Within r²SCAN+rVV10, HNMe2 adsorbed on Ru(0001), with a quarter layer of O in hcp hollows (2×2) (coverage 0.99 per nm², intact) is found to have a shortest bond from adsorbate N to surface Ru of 2.29 Å, a largest change in C-N bond length on adsorption of 0.027 Å and a largest change in C-H bond length on adsorption of -0.013 Å.